compound & symmetry & system & theory & remark & result & measured \\
\hline
Mg2MnI6 & C2/m & - & DSH & - & net spin moment 0.56 μB/atom & - \\
mercury telluride (HgTe) & P4$_2$/mnm, #136 & (001) in-plane biaxial strain of +1.5%, no out-of-plane cell relaxation & Stillinger-Weber (force field) & - & lowest q = 0 optical phonon frequency ν$_{opt}$ (minus sign if imaginary) 19.26 cm⁻¹ & - \\
ordered Cd$_{0.5}$Hg$_{0.5}$Se$_{0.5}$Te$_{0.5}$ & I2$_1$2$_1$2$_1$, #24 & - & r2SCAN meta-GGA & - & lowest q = 0 optical phonon frequency ν$_{opt}$ (minus sign if imaginary) 17.70 cm⁻¹ & - \\
TiNbNi & Ima2, #46 & - & SevenNet-0 (machine-learned potential) & - & bulk elastic modulus 178 GPa & - \\
ordered In$_{0.6}$Al$_{0.4}$N & I$\bar{4}$m2, #119 & - & r2SCAN meta-GGA & - & calculated band gap 0.86 eV & In0.6Al0.4N (alloy, P63mc): optical gap = 2.3 eV (film, 298 K, apparent gap, high residual carrier concentration, optical transmittance) \\
ordered Ba$_{0.8}$Sr$_{0.2}$Te & R$\bar{3}$m, #166 & - & r2SCAN meta-GGA & - & CBM effective mass 0.39 m₀ & - \\
barium zirconate (BaZrO$_3$) & R$\bar{3}$c, #167 & - & r2SCAN meta-GGA & doubtful & highest phonon frequency at q = 0 for the cell used in the calculation 800.5 cm⁻¹ & - \\
Ti4Ni3 & P6/mmm & - & vdW-DF3-opt1 & - & average DOS within approximately ±0.2 eV of the Fermi level 0.976 states/eV per atom & - \\
InLaPt$_4$ & F$\bar{4}$3m, #216 & - & MS-B86bl & - & cell volume per atom 18.6 A^3/atom & - \\
PbGeSi$_4$ & P3m1, #156 & - & DFT (PBEsol) & - & lowest q = 0 optical phonon frequency ν$_{opt}$ (minus sign if imaginary) 44.40 cm⁻¹; average lattice thermal conductivity at 300 K 20.60 W/(m K); phonon thermal conductivity perpendicular to the c-axis at 300 K 25.60 W/(m K); κ$_{ph}$ ∥ c at 300 K 10.61 W/(m K); direction-averaged lattice contribution to the thermal conductivity at 300 K with every element isotopically pure 22.05 W/(m K) & - \\
Mg$_2$GaBiO$_6$ & R3, #146 & -3% biaxial strain parallel to (10$\bar{1}$0) & DFT (PBEsol) & without LO-TO splitting & highest optical phonon frequency at Γ 651 cm⁻¹ & - \\
ScCuMnGe$_2$ & I$\bar{4}$m2, #119 & - & HSE06 hybrid DFT & - & calculated band gap 0.00 eV & - \\
NbAuLi & Cmme, #67 & pressurized to 3 GPa & PET-OMat-S (machine-learned potential) & - & cell volume per atom 16.1 A^3/atom & - \\
Mg3Cd3Se2Te4 & P3m1 & - & HSE06 hybrid DFT & - & calculated lowest direct band-gap energy E$_{dir}$ 1.745 eV & - \\
AlB2-type ScZn$_2$ & - & -1% biaxial strain parallel to (0001) & PET-OMat-S (machine-learned potential) & - & cell volume per atom 17.4 A^3/atom & - \\
Ac$_2$SeSBr$_2$ & P$\bar{4}$m2, #115 & - & r2SCAN meta-GGA & - & lowest q = 0 optical phonon frequency ν$_{opt}$ (minus sign if imaginary) 54.27 cm⁻¹; direction-averaged optical dielectric constant 4.560; mean long-wavelength refractive index 2.135; birefringence (n$_e$ − n$_o$) -0.101 & - \\
ordered KMgAs$_{0.5}$Sb$_{0.5}$ & P4mm, #99 & - & PET-MAD-S 1.6 (machine-learned potential) & - & formation energy per atom -0.80 eV per atom & - \\
PSeCl & P3m1, #156 & - & PBEsol+D3 & without LO-TO splitting & highest optical phonon frequency at Γ 398 cm⁻¹ & - \\
Y$_3$Si$_2$ & R$\bar{3}$m, #166 & - & LDA (VWN) & - & average DOS within approximately ±0.2 eV of the Fermi level 1.278 states/eV per atom & - \\
K$_2$AgTlI$_4$ & P2/m, #10 & - & DFT (PBEsol) & - & formation energy per atom -1.03 eV per atom & - \\
Ca$_3$AuAl$_3$Ge$_2$ & P$\bar{6}$2m, #189 & - & r2SCAN meta-GGA & - & formation energy per atom -0.69 eV per atom & - \\
AgCuZnSiSe$_4$ & I$\bar{4}$, #82 & - & HSE06 hybrid DFT & - & lowest q = 0 optical phonon frequency ν$_{opt}$ (minus sign if imaginary) 50.41 cm⁻¹ & - \\
MgCd3Hg2Te6 & P3m1 & +3.6% uniaxial strain along [1-100], other dimensions held & r2SCAN meta-GGA & - & lowest q = 0 optical phonon frequency ν$_{opt}$ (minus sign if imaginary) 16.76 cm⁻¹ & - \\
Zn5AgSi & P4/mmm & - & PET-OMat-S (machine-learned potential) & without LO-TO splitting & highest optical phonon frequency at Γ 263 cm⁻¹ & - \\